Simulation summary

Q: What does GGA-PBEsol give for scandium indium nitride (ScInN2) in P4/mmm ([110] axis strained uniaxially by +1%)?
A: The lowest ω_opt(Γ) (< 0 if imaginary) is 142.7 cm^-1.

Q: What does PET-MAD-S 1.6 (machine-learned potential) give for In3Ga2AlP6 in Cm?
A: The lowest ω_opt(Γ) (< 0 if imaginary) is 58.73 cm^-1.

Q: What does PET-MAD-S 1.6 (machine-learned potential) give for magnesium mercury sulfide (MgHgS2) in R3m ([11-20] axis strained uniaxially by -2.4%)?
A: The lowest ω_opt(Γ) (< 0 if imaginary) is 44.84 cm^-1.

Q: What does MACE-MPA-0 (machine-learned potential) give for magnesium hafnium titanium oxide (Mg2HfTiO6) in Pmm2?
A: The lowest ω_opt(Γ) (< 0 if imaginary) is 40.90 cm^-1.

Task: estimate the GGA-PBEsol result for cadmium zinc telluride (Cd2ZnTe3) in I-4m2 ([001] axis strained uniaxially by -3%).
Answer: lowest ω_opt(Γ) (< 0 if imaginary) 30.64 cm^-1

Task: estimate the PET-OMat-S (machine-learned potential) result for intermetallic Na2MgSn in P6_3/mmc (under biaxial strain of +3% in the (0001) plane).
Answer: lowest ω_opt(Γ) (< 0 if imaginary) 44.26 cm^-1

Task: estimate the LDA result for a sheet of Bi1 S1 Sb1 Te2.
Answer: lowest ω_opt(Γ) (< 0 if imaginary) 47.29 cm^-1

Task: estimate the r²SCAN result for Al4 As2 P1 Sb1 in P3m1.
Answer: lowest ω_opt(Γ) (< 0 if imaginary) 48.68 cm^-1

Q: What does r²SCAN give for Cd4 Se3 Te1 in P3m1 ([0001] axis strained uniaxially by +1.5%)?
A: The lowest ω_opt(Γ) (< 0 if imaginary) is 25.18 cm^-1.

Q: What does GGA-PBEsol give for GeSiO4 in Cmmm?
A: The lowest ω_opt(Γ) (< 0 if imaginary) is 181.5 cm^-1, the one-third of the trace of the high-frequency dielectric tensor is 3.886 and the directionally averaged long-wavelength refractive index is 1.971.

Q: What does r²SCAN give for CuSnAlAs2 in Pmmm?
A: The lowest ω_opt(Γ) (< 0 if imaginary) is -40.92 cm^-1.

Task: estimate the PET-OMAD-S (machine-learned potential) result for sodium platinum oxide (Na2PtO2) in Immm (under biaxial strain of -2.4% in the (001) plane).
Answer: lowest ω_opt(Γ) (< 0 if imaginary) 130.3 cm^-1

Q: What does PET-OMat-S (machine-learned potential) give for intermetallic Fe3Co2Pt in P4/mmm?
A: The lowest ω_opt(Γ) (< 0 if imaginary) is 79.45 cm^-1.

Task: estimate the r²SCAN result for a sheet of GaTe (gallium telluride).
Answer: lowest ω_opt(Γ) (< 0 if imaginary) 46.77 cm^-1

Task: estimate the GGA-PBEsol result for Cd1 Ga1 O8 Sc3 Zn1 in R3m.
Answer: lowest ω_opt(Γ) (< 0 if imaginary) 108.0 cm^-1

Task: estimate the GFN1-xTB (tight binding) result for intermetallic Ir11Ni in P-6m2.
Answer: lowest ω_opt(Γ) (< 0 if imaginary) 10.26 cm^-1